Computed values

HfO2(001) (monoclinic, fluorinated, bridging F: 7.6 nm⁻²), surface Hf atom (bonded to 4 O and 2 F, and to F of the adsorbate; 1.0 Å below the adsorbate-free surface's top heavy atom) beside intact adsorbed SiF4, surface coverage 0.95 nm⁻² / HSE06 ΔSCF on r²SCAN+rVV10 geometries (remark: its lab check passed, but had no case like this; one of several forms of this termination; the surface is metastable, as it has a lower form; its calibration, in a metal, may not carry over; at best metastable, as a reacted form is lower; less sure for a transition metal in a compound) / Hf 4f7/2 core-level binding energy (CLBE, from the surface's pre-adsorption vacuum level, aligned to one measured peak): 23.52 eV